1. ordered Bi$_2$S$_{2.5}$Se$_{0.5}$(010) in C2/m, slab thickness = 4.0 Å: r²SCAN E$_{surf}$ 0.18 J/m^2
2. Mn$_6$Al$_{11}$Tl in Amm2, dopant pair: middle: GGA-PBEsol (remark: not the ground state) near-Fermi-level density of states (DOS, window half-width ≈ 0.4 eV) 0.550 states/eV per atom, spin polarisation near the Fermi level -32.42 %, total spin magnetic moment of the cell 20.56 μB, largest local spin magnetic moment μ$_{spin}$ 2.012 μB, pairwise interaction energy ΔE$_{int}$ (positive = repulsive) -0.133 eV
3. Ba$_4$GeBr$_4$ in C2/m: PET-MAD-S 1.6 (machine-learned potential) bulk modulus 16 GPa
4. TiNb$_7$ in I4/mmm, W$_\text{Nb}$ (site 1 of 3), 1-in-28 replacement: HSE near-Fermi-level density of states (DOS, window half-width ≈ 0.4 eV) 1.208 states/eV per atom
5. Bi$_3$InTe$_6$(110) in Cmc2$_1$, slab thickness = 9.6 Å: r²SCAN E$_{surf}$ -0.01 J/m^2
6. HfMoSi4 in P4/mmm, neutral Mo vacancy, 24-atom cell, from the pure elements: GGA-PBEsol ΔE$_f$ 4.28 eV
7. Ca2Mg3Ir in P63/mmc: GGA-PBEsol atomic volume 22.7 Å3/atom
8. Au5Sn4 in I4/m, (101) surface, 11.3 Å film: BEEF-vdW (remark: doubtful: it includes the strain energy of another functional's geometry) E$_{surf}$ 0.33 J/m^2
9. CrNbF6 in P4/mmm: r²SCAN near-Fermi-level density of states (DOS, window half-width ≈ 0.4 eV) 0.326 states/eV per atom, spin polarisation near the Fermi level -43.89 %, largest local spin magnetic moment μ$_{spin}$ 3.142 μB
10. Cd$_6$SeTe$_5$ in P1, I$_\text{Se}$, 1-in-4 replacement: vdW-DF2 (remark: doubtful: it includes the strain energy of another functional's geometry) ΔE$_{sub}$ 0.11 eV
11. W4B3, (010) film, about 8 Å thick: r²SCAN near-Fermi-level density of states (DOS, window half-width ≈ 0.2 eV) 0.533 states/eV per atom
12. RbBrF$_2$(11$\bar{2}$0) in R$\bar{3}$m, slab thickness = 6.8 Å: optB88-vdW VBM depth below vacuum 5.87 eV